DFT results

Within DFT (r2SCAN), Hg3OCl4 (P213) is found to have a bulk modulus of 22 GPa.
Within DFT (r2SCAN), Zn5Ti3 (Cmmm) is found to have a plasma frequency of 2.91 eV, a rms Fermi velocity of 2.98 ×10⁵ m/s, a resistivity times mean free path of 18.4 ×10⁻¹⁶ Ω m², a lowest plasma frequency of 2.33 eV, a highest plasma frequency of 3.73 eV and a resistivity times mean free path along best axis of 11.5 ×10⁻¹⁶ Ω m².
VCaSi2O7 (C2) was studied in r²SCAN+U, where its electron mass (at 2° from the normal to the ab plane) equals 4.7 m_e, its electron mass (at 2° from a) equals 12 m_e and its electron mass (along b) equals 14 m_e.
Within DFT (r2SCAN), GaAu3Ba3 (C2/m) is found to have an elastic constant (C11) of 43.7 GPa, an elastic constant (C12) of 25.0 GPa, an elastic constant (C13) of 23.0 GPa, an elastic constant (C22) of 60.2 GPa, an elastic constant (C23) of 28.7 GPa and an elastic constant (C33) of 41.8 GPa.
CuNi3 (P4/mmm) was studied in DFT (r2SCAN), where its bulk modulus equals 205 GPa.
Within DFT (r2SCAN), Cr3Se2S2 (C2/m) is found to have a mean Bader basin volume (Cr) of 10.6 Å³, a mean Bader basin volume (Se) of 26.0 Å³ and a mean Bader basin volume (S) of 24.1 Å³.
Within DFT (r2SCAN), Mg3Ag5 (Cmmm) is found to have a reflectance (450 nm) of 74 %, a reflectance (550 nm) of 66 %, a reflectance (633 nm) of 79 % and a reflectance (650 nm) of 83 %.
Within r²SCAN+rVV10, BiLa4PTe2 (P2/m) is found to have a states at the Fermi level per eV per atom of its element (La 5d) of 0.71, a states at the Fermi level per eV per atom of its element (La 4f) of 0.11, a states at the Fermi level per eV per atom of its element (Bi 6s) of 0.002, a states at the Fermi level per eV per atom of its element (Bi 6p) of 0.099, a states at the Fermi level per eV per atom of its element (P 3p) of 0.052 and a states at the Fermi level per eV per atom of its element (Te 5s) of 0.003.